Formula  Case  Method  Remark  Result
amorphous Ga-Zn-O with Ga:Zn = 5:1  Ga atom (bonded to 4 O; 3.86 Å from the defect) at an O vacancy with one H 4.0 Å away (charge +1; as H on metal; the missing O was bonded to 3 Ga; the metals nearest to the vacant site are Ga at 1.7 Å, Ga at 2.1 Å, Ga at 2.4 Å, Ga at 3.0 Å and Ga at 3.4 Å)  DFT (r2SCAN)  such values missed their lab check; a learned potential made the glass; includes a lasting rearrangement of the glass; the sign means little, as η is near 1  ⁷¹Ga quadrupolar coupling constant C_Q -18.7 MHz; quadrupolar asymmetry parameter η$_Q$ 0.93
amorphous Ga-Zn-O with Ga:Zn = 1:1  Ga atom (bonded to 5 O; to 6 O without the defect; 3.50 Å from the defect) at interstitial H (charge -1; as a hydroxyl; nearest metals Zn at 2.2 Å, Zn at 2.5 Å, Ga at 2.7 Å, Ga at 2.8 Å and Ga at 3.0 Å)  HSE06 on r2SCAN geometries  such values missed their lab check; a learned potential made the glass; metals trap two of the electrons  ⁷¹Ga quadrupolar coupling constant C_Q 15.3 MHz
amorphous Ga$_2$O$_3$  Ga atom (bonded to 4 O at 1.82 to 1.87 Å) (the higher in coupling of 2 such), sample 8, generated by quenching, no defect introduced  LAK on r2SCAN geometries  such values missed their lab check; a learned potential made the glass; the sign means little, as η is near 1  ⁷¹Ga quadrupolar coupling constant C_Q 20.2 MHz
amorphous In-Ga-O with In:Ga = 1:2  Ga atom (bonded to 5 O at 1.88 to 2.02 Å) (the lower in coupling of 2 such), sample 5, generated by quenching, no defect introduced  LAK on r2SCAN geometries  such values missed their lab check; a learned potential made the glass  ⁷¹Ga quadrupolar coupling constant C_Q -10.8 MHz
amorphous In-Ga-Zn oxide (In:Ga:Zn = 1:4:1)  Ga atom (neighbours O at 1.88, 1.89, 2.02 and 2.06 Å; H at 1.66 Å; nearest metal Zn at 3.04 Å; 1.66 Å from the defect) at interstitial H (charge -1; as H on metal; nearest metals Ga at 1.7 Å, Ga at 1.8 Å, Ga at 2.6 Å, Zn at 2.7 Å and In at 3.1 Å)  HSE06 on r2SCAN geometries  such values missed their lab check; a learned potential made the glass; usually not the lowest form at this charge  ⁷¹Ga quadrupolar coupling constant C_Q -13.3 MHz; quadrupolar asymmetry parameter η$_Q$ 0.17
amorphous Ga-Zn oxide (Ga:Zn = 2:1)  Ga atom (bonded to 4 O; 3.28 Å from the defect) at an O vacancy holding one H (charge +1; as H on metal; the missing O was bonded to 2 Ga and 2 Zn; nearest metals Ga at 1.7 Å, Ga at 2.2 Å, Zn at 2.5 Å, Zn at 2.5 Å and Zn at 2.9 Å)  LAK on r2SCAN geometries  such values missed their lab check; a learned potential made the glass; the sign means little, as η is near 1  ⁷¹Ga quadrupolar coupling constant C_Q -11.5 MHz
melt-quenched amorphous InGaZnO$_4$ (quench rate 3 K/ps)  Ga atom (bonded to 4 O; 3.22 Å from the defect) at an O vacancy with one H 2.3 Å away (charge -1; as H on metal; the missing O was bonded to 2 In and 1 Ga; the metals nearest to the vacant site are Ga at 1.4 Å, In at 1.8 Å, In at 2.2 Å, Ga at 3.3 Å and Zn at 3.5 Å)  HSE06 on r2SCAN geometries  such values missed their lab check; a learned potential made the glass; metals trap two of the electrons, and in HSE06 such forms are almost never as stable as charge +1; the sign means little, as η is near 1  ⁷¹Ga quadrupolar coupling constant C_Q -15.5 MHz
In-Ga-Zn oxide (amorphous, 1:3:2 metal atomic ratio)  Ga atom (bonded to 4 O at 1.80 to 1.87 Å), sample 8, generated by quenching, no defect introduced  LAK on r2SCAN geometries  such values missed their lab check; a learned potential made the glass  ⁷¹Ga quadrupolar coupling constant C_Q -14.8 MHz
amorphous In-Ga-O with In:Ga = 1:5  Ga atom (bonded to 5 O; 3.62 Å from the defect) at an O vacancy holding one H (charge -1; as H on metal; the missing O was bonded to 1 In and 2 Ga; nearest metals Ga at 1.3 Å, Ga at 2.0 Å, In at 2.2 Å, Ga at 3.5 Å and Ga at 3.6 Å)  DFT (r2SCAN)  such values missed their lab check; a learned potential made the glass; metals trap two of the electrons, and in HSE06 such forms are almost never as stable as charge +1  ⁷¹Ga quadrupolar coupling constant C_Q 13.4 MHz; quadrupolar asymmetry parameter η$_Q$ 0.75
In-Ga-Zn oxide (amorphous, 1:2:1 metal atomic ratio)  Ga atom (bonded to 4 O; 3.00 Å from the defect) at an O vacancy holding one H (charge -1; as H on metal; the missing O was bonded to 1 In, 1 Ga and 1 Zn; nearest metals Zn at 1.7 Å, Ga at 1.9 Å, In at 2.6 Å, Ga at 3.0 Å and Ga at 3.4 Å)  DFT (r2SCAN)  such values missed their lab check; a learned potential made the glass; it may ionize in a larger cell; metals trap two of the electrons, and in HSE06 such forms are almost never as stable as charge +1  ⁷¹Ga quadrupolar coupling constant C_Q -19.0 MHz; quadrupolar asymmetry parameter η$_Q$ 0.79
amorphous Ga-Zn-O with Ga:Zn = 1:2  Ga atom (bonded to 4 O; 3.35 Å from the defect) at an O vacancy (charge +2; the missing O was bonded to 2 Ga and 1 Zn; nearest metals Zn at 2.8 Å, Ga at 2.9 Å, Ga at 3.0 Å, Zn at 3.0 Å and Ga at 3.3 Å)  DFT (r2SCAN)  such values missed their lab check; a learned potential made the glass; includes a lasting rearrangement of the glass  ⁷¹Ga quadrupolar coupling constant C_Q 14.5 MHz; quadrupolar asymmetry parameter η$_Q$ 0.25
amorphous In-Ga-O with In:Ga = 2:1  Ga atom (bonded to 6 O; 3.11 Å from the defect) at interstitial H (charge -1; as H on metal; nearest metals Ga at 1.8 Å, In at 1.9 Å, Ga at 2.5 Å, Ga at 2.9 Å and Ga at 3.1 Å)  DFT (r2SCAN)  such values missed their lab check; a learned potential made the glass; usually not the lowest form at this charge  ⁷¹Ga quadrupolar coupling constant C_Q -20.5 MHz; quadrupolar asymmetry parameter η$_Q$ 0.35
amorphous In-Ga-O with In:Ga = 1:1  Ga atom (bonded to 4 O; 3.55 Å from the defect) at an O vacancy (charge +2; the missing O was bonded to 1 In and 2 Ga; nearest metals Ga at 2.2 Å, Ga at 2.3 Å, In at 2.5 Å, Ga at 2.8 Å and Ga at 3.6 Å)  DFT (r2SCAN)  such values missed their lab check; a learned potential made the glass  ⁷¹Ga quadrupolar coupling constant C_Q 14.4 MHz; quadrupolar asymmetry parameter η$_Q$ 0.68
amorphous In-Ga-O with In:Ga = 3:1  Ga atom (bonded to 5 O; 2.43 Å from the defect) at an O vacancy (charge 0; the missing O was bonded to 3 In and 1 Ga; nearest metals In at 1.7 Å, In at 2.0 Å, Ga at 2.4 Å, In at 2.7 Å and In at 3.6 Å)  LAK on r2SCAN geometries  such values missed their lab check; a learned potential made the glass  ⁷¹Ga quadrupolar coupling constant C_Q 39.1 MHz
In-Ga-Zn oxide (amorphous, 2:1:2 metal atomic ratio)  Ga atom (bonded to 5 O; to 4 O without the defect; 2.69 Å from the defect) at an O vacancy (charge 0; the missing O was bonded to 2 Ga and 1 Zn; nearest metals Ga at 1.3 Å, Zn at 1.9 Å, Ga at 2.7 Å, Zn at 2.8 Å and In at 3.4 Å)  DFT (r2SCAN)  such values missed their lab check; a learned potential made the glass; includes a lasting rearrangement of the glass  ⁷¹Ga quadrupolar coupling constant C_Q -24.3 MHz; quadrupolar asymmetry parameter η$_Q$ 0.77
In-Ga-Zn oxide (amorphous, 1:3:6 metal atomic ratio)  Ga atom (bonded to 4 O; 3.28 Å from the defect) at an O vacancy holding one H (charge +1; as H on metal; the missing O was bonded to 2 Ga and 2 Zn; nearest metals Zn at 1.8 Å, Ga at 1.9 Å, Ga at 2.4 Å, Zn at 2.4 Å and Ga at 3.5 Å)  HSE06 on r2SCAN geometries  such values missed their lab check; a learned potential made the glass  ⁷¹Ga quadrupolar coupling constant C_Q -18.8 MHz